Simulation summary

Calculations on the (10-1) face of Cu3GeO4 [C2/m] with r2SCAN yield a work function of 4.75 eV.